First-principles data

According to RPBE ΔSCF on r2SCAN+rVV10 geometries, a B atom (in BH2; bonded to 2 H, and to 4 W of the surface) of the adsorbed product of the step BH3 → BH2* + H* on adsorbate-free W(110) (at a coverage of 0.88/nm²) (remark: not checked against measurements; the product may have lower forms) has a XPS chemical shift of B 1s vs. B bonded to 3 H in BH<sub>3</sub>(g) (adsorbate-free surface work function added) of -4.91 eV.

At the PBEsol ΔSCF on r2SCAN geometries level, N on B's site next to Si on B's site in h-BN (space group P63/mmc) (at the measured lattice, charge +1, atom: B with 3 N at 1.42 to 1.54 Å, 2.7 Å from the defect) (remark: such values missed their lab check, which had only other elements) shows a ΔE<sub>B</sub>(B 1s) relative to the perfect crystal of 1.42 eV.

At the HSE06 ΔSCF on r2SCAN geometries level, B on C's site next to S on C's site in 4H-SiC (space group P63mc) (4H polytype, charge +1, on the C site with 4 Si at 1.89 Å and the C site with 4 Si at 1.88 to 1.90 Å, atom: B with 4 Si at 1.87 to 1.92 Å, part of the defect) (remark: such values missed their lab check, which had only other elements) shows a B 1s core-level shift with respect to B_Si in the -1 charge state of -3.03 eV.

At the r2SCAN ΔSCF on r2SCAN+rVV10 geometries level, a B atom (in BCl2; bonded to 2 Cl, and to F of the surface) of reacted BCl3 (split into BCl2F (with F from the slab, with no bond to the surface) and Cl (on Si)) on Si(111) slab with every first-layer Si singly terminated by F (at a coverage of 0.87/nm²) (remark: not checked against measurements; an idealized termination; other products may be lower) shows a B 1s CLS relative to B coordinated to 3 Cl in an isolated BCl<sub>3</sub> molecule of -0.08 eV, an initial-state part of BE(B 1s) − BE(1s of B bonded to 3 Cl in BCl<sub>3</sub> gas) of 0.28 eV and a final-state term of ΔBE(B 1s) vs. gas-phase BCl<sub>3</sub> (reference B bonded to 3 Cl) of -0.36 eV.

At the r2SCAN ΔSCF on r2SCAN+rVV10 geometries level, a B atom (bonded to 3 C, and to O of the surface) of intact adsorbed BMe3 on a-HfO<sub>2</sub> functionalized with OH at 6.7 groups/nm² (at a coverage of 0.84/nm²) (remark: not checked against measurements; one small patch, and a learned potential made the glass) shows a core-level B 1s binding-energy shift (relative to B bonded to 3 C in gaseous BMe3) of -3.00 eV, an initial-state part of the B 1s shift (relative to B bonded to 3 C in gaseous BMe3) of -1.34 eV and a final-state (screening) part of the B 1s shift (relative to B bonded to 3 C in gaseous BMe3) of -1.66 eV.